Calculated properties

compound & symmetry & case & functional & remark & effective mass of electrons [m_e] \\
\hline
C$_2$H$_{16}$B$_9$N & P2$_1$ & - & r2SCAN-L & doubtful & 1.99 \\
BaMg$_2$Si$_2$O$_7$ & C2/c & -1% [100] uniaxial strain & r2SCAN & - & 0.43 \\
C$_{16}$H$_{11}$ClO & P1 & - & HSE06+D3(BJ) & doubtful & 5.54 \\
CsIH$_6$ & R$\bar{3}$m & - & PBEsol & - & 0.37 \\
high-pressure clinoenstatite (MgSiO$_3$) & - & +1% (100) biaxial strain & PBEsol & - & 0.40 \\
ScAgSe2 & R-3m & - & PBEsol & - & 1.12 \\
LiNbO3-type MgTiO$_3$ & - & -1% (0001) biaxial strain & AM05 & - & 1.81 \\
Sr$_2$LiAuO$_4$ & P4/mmm & - & LDA & - & 1.13 \\
H$_5$NCl$_2$ & Imm2 & shear strain of +1.8% between the [010] and [001] directions & LDA & - & 0.44 \\
ordered Ba$_{0.5}$Ca$_{0.5}$TiO$_3$ & Amm2 & +1.5% (010) biaxial strain & PBEsol & - & 0.74 \\
GeSiCSn & I2$_1$2$_1$2$_1$ & +2% strain along [010], no Poisson relaxation & HSE06 & - & 0.36 \\
PbCd$_2$SeTe$_2$ & P3m1 & 2 GPa & HSE06 & - & 0.67 \\
SnAt$_2$ & P6$_3$mc & - & r2SCAN+rVV10 & - & 0.20 \\
Cs$_3$NbO$_8$ & I$\bar{4}$2m & at the lattice parameters of Rb$_3$NbO$_8$ & PBEsol & - & 1.72 \\
PbGeSi$_4$N$_8$ & I$\bar{4}$ & shear strain of +1.5% between the [100] and [001] directions & HSE06 & - & 0.43 \\
Cu2CdSiS2Se2 & Fmm2 & - & OFR2 & - & 0.15 \\